First-principles data

Σ9 (114)[1-10] symmetric tilt bicrystal of bcc W with interstitial P at the grain boundary, one P atom per 0.21 nm² of boundary, pulled along its normal at 0 K with the lateral lattice held, 34-site bicrystal 4.5 Å across at its narrowest with boundaries 13 Å apart, strain counted from the clean bicrystal's length, tension positive
functional: DFT (PBEsol)
normal stress (at 0% strain): -14.9 GPa
normal stress (at 3% strain): -0.9 GPa
normal stress (at 6% strain): 10.6 GPa
normal stress (at 9% strain): 18.8 GPa
normal stress (at 12% strain): 26.2 GPa
normal stress (at 13.5% strain): 29.0 GPa

Σ5 (310)[001] symmetric tilt grain boundary in fcc Cu, pulled along its normal at 0 K with the lateral lattice held, 40-site bicrystal 3.6 Å across at its narrowest with boundaries 12 Å apart, 450 eV cutoff, strain counted from the clean bicrystal's length, tension positive
functional: DFT (PBEsol)
normal stress (at 16.5% strain): 18.6 GPa

Σ3 (111)[1-10] symmetric tilt grain boundary in bcc Mo, pulled along its normal at 0 K with the lateral lattice held, 30-site bicrystal 4.5 Å across at its narrowest with boundaries 14 Å apart, 450 eV cutoff, strain counted from the clean bicrystal's length, tension positive
functional: DFT (PBEsol)
normal stress (at 0% strain): -0.6 GPa
normal stress (at 3% strain): 9.4 GPa
normal stress (at 6% strain): 17.3 GPa
normal stress (at 9% strain): 23.7 GPa
normal stress (at 12% strain): 28.9 GPa
normal stress (at 15% strain): 33.1 GPa

perfect crystal of CsCl-type IrAl, pulled normal to (111) at 0 K with the lateral lattice held and no shear, in its smallest cell, which allows no slip, tension positive
functional: RPBE
normal stress (at 31.5% strain): 30.6 GPa
normal stress (at 33% strain): 30.5 GPa
normal stress (at 36% strain): 30.1 GPa
normal stress (at 39% strain): 29.7 GPa

Σ7 (321)[-111] symmetric tilt grain boundary in fcc Al, pulled along its normal at 0 K with the lateral lattice held, 52-site bicrystal 4.9 Å across at its narrowest with boundaries 14 Å apart, 450 eV cutoff, strain counted from the clean bicrystal's length, tension positive
functional: r2SCAN meta-GGA
remark: not fully relaxed
normal stress (at 17.25% strain): 6.2 GPa
normal stress (at 18% strain): 6.5 GPa

perfect crystal of fcc Ir, pulled normal to (113) at 0 K with the lateral lattice held and no shear, in its smallest cell, which allows no slip, tension positive
functional: DFT (PBEsol)
normal stress (at 0% strain): 0.2 GPa
normal stress (at 3% strain): 18.5 GPa
normal stress (at 6% strain): 32.2 GPa
normal stress (at 9% strain): 42.0 GPa
normal stress (at 12% strain): 48.7 GPa
normal stress (at 15% strain): 52.4 GPa

perfect crystal of C11b WSi2, pulled normal to (101) at 0 K with the lateral lattice held and no shear, in its smallest cell, which allows no slip, tension positive
functional: RPBE
normal stress (at 18% strain): 38.6 GPa
normal stress (at 21% strain): 39.6 GPa
normal stress (at 24% strain): 39.6 GPa
normal stress (at 24.75% strain): 39.5 GPa
normal stress (at 25.5% strain): 39.3 GPa
normal stress (at 27% strain): 38.5 GPa

Ga_Ag substitutional defect at the Σ5(310)[001] STGB in fcc Ag, one Ga atom per 0.27 nm² of boundary, pulled along its normal at 0 K with the lateral lattice held, 40-site bicrystal 4.1 Å across at its narrowest with boundaries 13 Å apart, strain counted from the clean bicrystal's length, tension positive
functional: r2SCAN meta-GGA
remark: not fully relaxed
normal stress (at 14.25% strain): 6.1 GPa
normal stress (at 15% strain): 6.3 GPa

Tl substituting for Au at the Σ7 (321)[-111] symmetric tilt grain boundary in fcc Au, one Tl atom per 0.32 nm² of boundary, pulled along its normal at 0 K with the lateral lattice held, 44-site bicrystal 5.1 Å across at its narrowest with boundaries 12 Å apart, strain counted from the clean bicrystal's length, tension positive
functional: DFT (PBEsol)
remark: not fully relaxed; a rearranged structure's, as it has already given way in part
normal stress (at 18% strain): 5.4 GPa